{"compound": "Ba2SrCl6", "space_group": "P-62m", "system": "at the lattice parameters of Ba2SrBr6", "method": "DFT (r2SCAN)", "hole effective mass (harmonic mean over directions) [m₀]": 1.643, "elastic modulus C11 [GPa]": 15.65, "elastic modulus C12 [GPa]": 27.80, "elastic modulus C13 [GPa]": 9.38, "elastic modulus C33 [GPa]": 29.42}
{"compound": "ordered Mg0.25Zn0.75S0.625Se0.375", "space_group": "P3m1", "method": "DFT-PBEsol", "hole effective mass (harmonic mean over directions) [m₀]": 0.446}
{"compound": "K5AgO2Se", "space_group": "P4/mmm", "system": "-2% uniaxial strain along [001]", "method": "DFT (r2SCAN)", "remark": "doubtful", "hole effective mass (harmonic mean over directions) [m₀]": 2.137}
{"compound": "BaCaCdP2", "space_group": "Cmc21", "method": "DFT (r2SCAN)", "remark": "doubtful", "hole effective mass (harmonic mean over directions) [m₀]": 0.341}